Computed values

With the filling of voids (a learned potential's choice of filling), we obtain for Ni4ZnGa in Amm2 (element: H) a H atoms taken up per formula unit of 1. With the filling of voids (a learned potential's choice of filling), we obtain for HoIn in Pm-3m (element: H) a H atoms taken up per formula unit of 3.